With r²SCAN+rVV10, we obtain for the ligand transfer F* + PCl3 → Cl* + PFCl2, which hands Cl to a top Ga atom (originally bonded to 3 F and 2 O) on fluorinated β-Ga2O3(010) with 11.6×10¹⁴ F/cm² (surface unit cell of 1.37 nm²) (remark: not checked against measurements; the surface is metastable, as it has a lower form) a relative energy of the most stable bound configuration found, referenced to the separated reactants of -1.42 eV and a ΔE (most strongly bound state found → separated products) of 0.73 eV.